trigonal Cu2UAs2 (space group P-3m1), copper-site gold, 1 out of 12; DFT (PBEsol); DOS within ~0.4 eV of EF: 1.038 states/eV per atom; DOS spin polarization near EF: 91.29 %; total magnetic moment per cell: 12 Bohr magnetons; maximum local spin moment: 1.832 Bohr magnetons
monoclinic Sn4PtPd2 (space group C2/m); DFT (PBEsol); DOS within ~0.4 eV of EF: 0.355 states/eV per atom; Pt3Sn4–Pd3Sn4 mixing energy (R-3m endmembers as reference): 0.026 meV atom⁻¹
Ir4Cd3Si (space group Fmmm); DFT (PBEsol); DOS within ~0.4 eV of EF: 0.471 states/eV per atom
tetragonal SnRu2U2 (space group P4/mbm), tin-site lead, 1 out of 6; r2SCAN meta-GGA; DOS within ~0.4 eV of EF: 1.838 states/eV per atom
hexagonal Nb3S4 (space group P63/m), niobium-site iridium, 1 out of 12; DFT (PBEsol); DOS within ~0.4 eV of EF: 0.420 states/eV per atom
cubic PtMoHf2 (space group Fm-3m), hafnium-site zirconium, 6.25% Zr substitution; r2SCAN meta-GGA; DOS within ~0.4 eV of EF: 0.375 states/eV per atom
L10 IrV, iridium-site silver, 1 out of 16; HSE06 hybrid DFT (remark: doubtful: the cells may differ in a second way, such as a distortion that only some of them made, so their differences needn't come from the stated change); DOS within ~0.4 eV of EF: 0.565 states/eV per atom
tetragonal ZnLa2Ca (space group P4/mmm), neutral lanthanum-site vacancy, 32-atom simulation cell; HSE06 hybrid DFT; DOS within ~0.4 eV of EF: 0.779 states/eV per atom
Co2AlSi2 (space group P-3m1); optB88-vdW; DOS within ~0.4 eV of EF: 0.340 states/eV per atom
orthorhombic GaPd4La (space group Cmmm), gallium-site tin, 25% Sn substitution; HSE12s; DOS within ~0.4 eV of EF: 0.316 states/eV per atom
Ti2NiAl (space group P4/mmm), neutral H interstitial, 32-atom cell; HSE06 hybrid DFT; DOS within ~0.4 eV of EF: 0.712 states/eV per atom
tetragonal NiSrSi3 (space group I4mm), silicon-site germanium (5-fold site), 1 out of 27; optB88-vdW; DOS within ~0.4 eV of EF: 0.330 states/eV per atom
hexagonal AlTa3C2 (space group P63/mmc), aluminum-site magnesium, 25% Mg substitution; r2SCAN meta-GGA; DOS within ~0.4 eV of EF: 0.273 states/eV per atom
orthorhombic IrCaSr2 (space group Pnma), neutral iridium-site vacancy, 32-atom simulation cell; HSE06 hybrid DFT; DOS within ~0.4 eV of EF: 0.512 states/eV per atom
orthorhombic Fe2Zr4As3 (space group Amm2); HSE06 hybrid DFT; DOS within ~0.4 eV of EF: 0.371 states/eV per atom; DOS spin polarization near EF: 0.66 %; maximum local spin moment: 2.900 Bohr magnetons
cubic Cu4RhTa (space group F-43m), rhodium-site iridium, 1 out of 4; r2SCAN+rVV10; DOS within ~0.4 eV of EF: 0.367 states/eV per atom